First-principles data

According to DFT-PBEsol, YCr2GeSi in I4mm (remark: not the ground state) has a formation energy from the elements of -0.4 eV per atom.

At the PET-OMat-S (machine-learned potential) level, half-Heusler LiMgAs shows a formation energy from the elements of -0.7 eV per atom.

At the DFT-PBEsol level, rhombohedral Na4 S1 Se1 in R-3m shows a formation energy from the elements of -1.1 eV per atom.

According to BEEF-vdW, monoclinic S1 Se3 Sr5 Te1 in Cm has a formation energy from the elements of -2.1 eV per atom.

At the DFT-HSE06 level, rhombohedral Hg4 S1 Se2 Te1 in R3m shows a formation energy from the elements of -0.3 eV per atom.

According to BEEF-vdW, monoclinic Au2 Ca1 F8 in C2/m has a formation energy from the elements of -2.0 eV per atom.

At the rVV10 level, monoclinic In2 S1 Sb2 Se1 Te4 in Cm shows a formation energy from the elements of -0.3 eV per atom.

At the DFT (LDA) level, kesterite Cu2ZnGeS4 in I-4 shows a formation energy from the elements of -0.6 eV per atom.

At the r2SCAN+SOC level, rhombohedral Cd3 Mg2 Se3 Te2 in R3m (remark: doubtful: it includes the strain energy of another functional's geometry) shows a formation energy from the elements of -0.9 eV per atom.

According to rVV10, monoclinic Cl2 Hf1 I2 in P2/c has a formation energy from the elements of -1.6 eV per atom.

According to DFT-HSE06, cubic Ge1 Ir1 Pt1 in F-43m (remark: doubtful: it includes the strain energy of another functional's geometry) has a formation energy from the elements of -0.4 eV per atom.

According to DFT (LDA), trigonal Be1 Cd3 S3 Te1 in P3m1 (remark: doubtful: it includes the strain energy of another functional's geometry) has a formation energy from the elements of -0.5 eV per atom.

At the DFT-HSE06 level, monoclinic Bi1 K2 S4 Y1 in P2/m shows a formation energy from the elements of -1.5 eV per atom.

At the optPBE-vdW level, monoclinic K4 O5 Pd2 S1 in Cm shows a formation energy from the elements of -1.0 eV per atom.

According to MACE-MPA-0+D3(BJ) (machine-learned potential), trigonal I1 O6 Rh1 Sr1 in P312 has a formation energy from the elements of -1.5 eV per atom.

According to optB88-vdW, tetragonal Ge1 Se4 Sn1 in P-42c (remark: doubtful: it includes the strain energy of another functional's geometry) has a formation energy from the elements of -0.2 eV per atom.